BEEF-vdW gives trigonal K2BaO2 in P-3m1, #164 a conduction-band effective mass of 0.43 m₀. GLLB-SC gives tetragonal BaSr3S4 in P4/mmm, #123 a conduction-band effective mass of 0.48 m₀. r2SCAN gives monoclinic K2AlInO4 in P2/m, #10 a conduction-band effective mass of 0.36 m₀. TASK predicts that monoclinic B2AlInPAs3 in Cm, #8 has a conduction-band effective mass of 0.15 m₀.